First-principles data

r2SCAN+rVV10 gives TlBiS2 [Fd-3m] a maximum eigenvalue of the hole effective-mass tensor of 0.19 mₑ, a splitting between the top two valence bands at the VBM of 0.00 eV, a minimum interband spacing to the next-higher band over near-edge electron states of 0.00 eV, a smallest energy separation to the next band among states near the valence band maximum of 0.00 eV and a mean effective mass m* of the heavier charge carrier of 0.19 mₑ. r2SCAN predicts that Zn2(SO4)S [I-42d] has a maximum eigenvalue of the hole effective-mass tensor of 18.81 mₑ, a splitting between the top two valence bands at the VBM of 0.00 eV, a minimum interband spacing to the next-higher band over near-edge electron states of 2.13 eV and a smallest energy separation to the next band among states near the valence band maximum of 0.00 eV. r2SCAN+rVV10 gives Ca3Ga2N4 [C2/c, monoclinic] a maximum eigenvalue of the hole effective-mass tensor of 1.82 mₑ, a splitting between the top two valence bands at the VBM of 0.28 eV, a minimum interband spacing to the next-higher band over near-edge electron states of 0.22 eV, a smallest energy separation to the next band among states near the valence band maximum of 0.19 eV, an absolute CBM offset between spin channels of 0.00 eV and a depth of the highest opposite-spin valence state below the valence band maximum of 0.00 eV. r2SCAN+rVV10 gives GaAlSe3 [Cc, monoclinic] a maximum eigenvalue of the hole effective-mass tensor of 5.12 mₑ, a splitting between the top two valence bands at the VBM of 0.78 eV, a minimum interband spacing to the next-higher band over near-edge electron states of 0.27 eV and a smallest energy separation to the next band among states near the valence band maximum of 0.40 eV. r2SCAN predicts that KCuSn4Te5 [I-4, tetragonal] has a maximum eigenvalue of the hole effective-mass tensor of 0.43 mₑ, a DOS effective mass md* for holes of 0.94 mₑ, a splitting between the top two valence bands at the VBM of 0.52 eV, a smallest energy separation to the next band among states near the valence band maximum of 0.29 eV and an n-type Fermi surface complexity factor Nv*K* of 15.1. r2SCAN gives lenaite (silver iron disulfide) a maximum eigenvalue of the hole effective-mass tensor of 1.48 mₑ, a splitting between the top two valence bands at the VBM of 0.12 eV, a minimum interband spacing to the next-higher band over near-edge electron states of 0.17 eV and a smallest energy separation to the next band among states near the valence band maximum of 0.01 eV. r2SCAN gives CaGa2SiO6 [P21, monoclinic] (remark: or more) a maximum eigenvalue of the hole effective-mass tensor of 50 mₑ. r2SCAN predicts that SrSnS2 [Pm, monoclinic] has a maximum eigenvalue of the hole effective-mass tensor of 1.23 mₑ, a splitting between the top two valence bands at the VBM of 2.62 eV, a minimum interband spacing to the next-higher band over near-edge electron states of 1.24 eV, a smallest energy separation to the next band among states near the valence band maximum of 2.29 eV and a highest conduction- or valence-band effective mass m* in any direction of 1.23 mₑ. r2SCAN predicts that RbNbB2O6 [Pmn21] has a maximum eigenvalue of the hole effective-mass tensor of 3.24 mₑ, a splitting between the top two valence bands at the VBM of 0.02 eV, a minimum interband spacing to the next-higher band over near-edge electron states of 0.23 eV, a smallest energy separation to the next band among states near the valence band maximum of 0.00 eV, an absolute CBM offset between spin channels of 0.00 eV and a depth of the highest opposite-spin valence state below the valence band maximum of 0.00 eV. r2SCAN+rVV10 gives RbFeSe2 [Immm, orthorhombic] a maximum eigenvalue of the hole effective-mass tensor of 3.85 mₑ, a splitting between the top two valence bands at the VBM of 0.43 eV, a minimum interband spacing to the next-higher band over near-edge electron states of 0.00 eV and a smallest energy separation to the next band among states near the valence band maximum of 0.30 eV. r2SCAN+rVV10 predicts that BaMn2P2 [I4/mmm, tetragonal] has a maximum eigenvalue of the hole effective-mass tensor of 1.60 mₑ, a splitting between the top two valence bands at the VBM of 0.22 eV, a minimum interband spacing to the next-higher band over near-edge electron states of 0.22 eV, a smallest energy separation to the next band among states near the valence band maximum of 0.04 eV, an absolute CBM offset between spin channels of 0.00 eV and a depth of the highest opposite-spin valence state below the valence band maximum of 0.00 eV. r2SCAN predicts that NaZn4P3 [R-3m, rhombohedral] has a maximum eigenvalue of the hole effective-mass tensor of 2.43 mₑ, a splitting between the top two valence bands at the VBM of 0.00 eV, a minimum interband spacing to the next-higher band over near-edge electron states of 0.93 eV, a smallest energy separation to the next band among states near the valence band maximum of 0.00 eV and an n-type Fermi surface complexity factor Nv*K* of 12.2.